Calculated properties

Calculations on Zr4CdC3 (P63/mmc) with PET-OMAD-S (machine-learned potential) yield a lowest q = 0 optical phonon frequency ν_opt (minus sign if imaginary) of 26.66 cm^-1. Calculations on GaSc4YN6 (P3m1, trigonal) with rMS-RPBEl yield a directional harmonic mean hole mass ⟨1/mh*⟩⁻¹ of 0.626 m₀. With GGA-PBEsol, we obtain for Pt3Mo (P6_3/mmc, hexagonal) (using the MoNi3 cell parameters) an electronic density of states near the Fermi level (within about 0.2 eV) of 0.624 states/eV per atom. With BEEF-vdW, we obtain for In2CuAuSi4 (P3m1, trigonal) (remark: doubtful) an electronic density of states near the Fermi level (within about 0.2 eV) of 0.483 states/eV per atom. With GGA-PBEsol, we obtain for Ge3Si8C (P3m1) a cell volume per atom of 19 Å³ per atom. With GGA-PBEsol, we obtain for Ag3CuLaSi2 (Amm2, orthorhombic) a cell volume per atom of 18 Å³ per atom. With HSE06, we obtain for TiLa3O4Cl5 (Pnma, orthorhombic) (-3% (100) biaxial strain) a calculated direct band gap of 5.197 eV, a directional harmonic mean hole mass ⟨1/mh*⟩⁻¹ of 0.902 m₀, a strain energy of 14.30 meV/atom and a mean in-plane stress σ∥ (positive = tensile) of -4.036 GPa. With vdW-DF-cx, we obtain for MoK3S4 (I-43m, cubic) a net magnetization of 0.1 μB per atom. Calculations on Ti3Co2NiSi3 (Cm) (+0.75% biaxial strain in the (001) plane) with SevenNet-0 (machine-learned potential) yield a strain energy of 0.806 meV/atom and a mean in-plane stress σ∥ (positive = tensile) of 1.184 GPa. Calculations on Sb3Te4 (P6_3/m, hexagonal) with GGA-PBEsol yield a formation energy of 0.0 eV/atom. Calculations on Li6PSe5Cl (F-43m) with HSE06 yield a calculated band gap Eg of 2.3 eV. Calculations on CdCu2GeS4 (P1, triclinic) with GGA-PBEsol yield a relative energy E_rel (reference: I-42m ordering) of 17.46 meV/atom. Calculations on Hf2S2SeTe (Pm, monoclinic) (60% unlike-species pairs, Pm ordering) with r2SCAN+rVV10 yield a unit-cell edge length a of 6.294 Å, a unit-cell parameter b of 3.650 Å, a cell parameter along the c axis of 7.038 Å, a crystallographic density Dx of 6.859 g/cm3 and a mean nearest-neighbour distance of 2.598 Å. Calculations on ZrScRu7 (Cm) with WC yield an electronic density of states near the Fermi level (within about 0.2 eV) of 1.051 states/eV per atom. With HSE12, we obtain for ZrCu4Zn (F-43m) a calculated band gap Eg of 0.0 eV. With HSE06, we obtain for MgGeO3 (Pbca) (-2.25% biaxial strain in the (001) plane, other dimensions held) a lowest q = 0 optical phonon frequency ν_opt (minus sign if imaginary) of 57.59 cm^-1. With r²SCAN, we obtain for Sc2Mg3O6 (R3m, rhombohedral) a bulk modulus B of 144 GPa. With r²SCAN, we obtain for Ni3Rh5 (Cmmm, orthorhombic) an electronic density of states near the Fermi level (within about 0.2 eV) of 1.112 states/eV per atom, a spin polarization near the Fermi level of -29.32 % and a maximum local spin moment of 0.953 Bohr magnetons. Calculations on PtNb7 (R-3m, rhombohedral) with optPBE-vdW yield an electronic density of states near the Fermi level (within about 0.4 eV) of 0.852 states/eV per atom. Calculations on AlIr5Nb2 (Pmmm, orthorhombic) with PET-OMat-S (machine-learned potential) yield a GH of 115.5 GPa, an aggregate Young's modulus Y (VRH) of 301.1 GPa, an isotropic Poisson ratio (VRH) of 0.304, an aggregate compressional wave velocity VP of 5.066 km s⁻¹, a speed of sound (shear waves, polycrystal) of 2.690 km s⁻¹ and a Debye temperature from elastic wave velocities of 360.8 K. Calculations on Ge4SPoTe2 (Fmm2, orthorhombic) (+0.8% (001) biaxial strain) with PET-MAD-S 1.6 (machine-learned potential) yield a strain energy of 0.815 meV/atom and a mean in-plane stress σ∥ (positive = tensile) of 0.610 GPa. Calculations on V2PtPdGa2 (P-6m2) with SevenNet-l3i5 (machine-learned potential) (remark: not the ground state) yield a bulk modulus B of 185 GPa. With SevenNet-0 (machine-learned potential), we obtain for Cu3Ni2AgIn2 (R3m) a formation energy of 0.1 eV/atom. With LDA (VWN), we obtain for Sr2Ca2AsBiO (I4mm) (+1.5% biaxial strain in the (110) plane) a calculated band gap Eg of 0.9 eV. Calculations on Hg7S3Te4 (R3m, rhombohedral) with SevenNet-0 (machine-learned potential) yield a formation energy of -0.1 eV/atom. Calculations on Pb3Ag7 (C2/m, monoclinic) (at 10 gigapascals) with GGA-PBEsol yield an electronic density of states near the Fermi level (within about 0.2 eV) of 0.285 states/eV per atom. With r2SCAN+rVV10, we obtain for C8H6BrN3O2 (P-1) (+2.4% biaxial strain in the (001) plane) a directional harmonic mean hole mass ⟨1/mh*⟩⁻¹ of 2.247 m₀, a strain energy of 0.918 meV/atom and a mean in-plane stress σ∥ (positive = tensile) of 0.527 GPa. With SCAN, we obtain for BiCoTi (F-43m, cubic) a cell volume per atom of 18 Å³ per atom. Calculations on Zr2Si (Pnma, orthorhombic) (biaxially strained by +2.4% in the (001) plane, cell otherwise fixed) with r²SCAN yield a mean nearest-neighbour distance of 2.793 Å, a shortest Zr–X distance (X in the first shell) of 2.745 Å and a d_max from Zr to its first coordination shell of 3.320 Å. With r²SCAN, we obtain for Ti2CuAl2 (I4mm) (+1% biaxial strain in the (001) plane) an electronic density of states near the Fermi level (within about 0.2 eV) of 0.604 states/eV per atom, a strain energy of 1.403 meV/atom and a mean in-plane stress σ∥ (positive = tensile) of 1.747 GPa. Calculations on PtTlF3 (Pm-3m, cubic) with HSE06 yield a formation energy of -1.1 eV/atom. With PET-OMAD-S (machine-learned potential), we obtain for SnBePSb (Cc, monoclinic) a formation energy of -0.1 eV/atom.